Computed values

We ran r2SCAN on HSE06 geometries on Al on Si's site next to a vacancy of O in Si2N2O (Cmc21) (charge 0, spin 1/2, about C1 symmetry, nucleus: N with 3 Si at 1.71 to 1.74 Å, 1.71 Å from the atom with the most spin, the 2nd highest in isotropic coupling's size of 3 such) (remark: this charge is never the stable one) and found that its quadrupole coupling eQVzz/h of ¹⁴N is -1.89 MHz and its net spin on the atom (in its Voronoi cell) is 0.076 electrons.
We ran r2SCAN on HSE06 geometries on interstitial Si in beta-Si3N4 (P63/m) (charge -3, spin 1/2, about C3h symmetry, nucleus: N with 3 Si at 1.74 to 1.76 Å, 3.77 Å from the atom with the most spin, mean of 6 alike) and found that its quadrupole coupling eQVzz/h of ¹⁴N is -2.39 MHz and its net spin on the atom (in its Voronoi cell) is 0.009 electrons.
When substitutional arsenic on the aluminum site (As_Al) in wurtzite AlN (charge +1, spin 1/2, about Cs symmetry, nucleus: N with 1 As at 1.92 Å and 3 Al at 1.93 to 1.95 Å, 3.19 Å from the atom with the most spin) is calculated with r2SCAN on HSE06 geometries (remark: this charge is never the stable one), the quadrupole coupling eQVzz/h of ¹⁴N is 2.63 MHz and the net spin on the atom (in its Voronoi cell) is 0.078 electrons.
We ran PBEsol on HSE06 geometries on substitutional arsenic on the nitrogen site (As_N) in wurtzite GaN (P6_3mc) (charge +1, spin 1/2, about C1 symmetry, nucleus: N with 4 Ga at 1.93 to 1.97 Å, 3.2 Å from the atom with the most spin) (remark: the sign means little, as η is near 1) and found that its quadrupole coupling eQVzz/h of ¹⁴N is -0.30 MHz.
We ran DD-PBE0 on HSE06 geometries on the hydrogen-nitrogen pair (H_i–N_O) in monoclinic HfO2 (charge +1, spin 1/2, on the O site with 3 Hf at a mean 2.08 Å, about C1 symmetry, nucleus: N with 1 H at 1.03 Å and 3 Hf at 2.17 to 2.50 Å, part of the defect and with the most spin) (remark: this charge is never the stable one; the sign means little, as η is near 1) and found that its quadrupole coupling eQVzz/h of ¹⁴N is 4.87 MHz.
We ran r2SCAN on HSE06 geometries on Al on Si's site next to N on O's site in alpha-quartz SiO2 (P3221) (charge +1, spin 1/2, about C1 symmetry, nucleus: N with 1 O at 1.34 Å, 1 Si at 1.82 Å and 1 Al at 1.92 Å, part of the defect and with the most spin) (remark: the sign means little, as η is near 1) and found that its quadrupole coupling eQVzz/h of ¹⁴N is -5.34 MHz.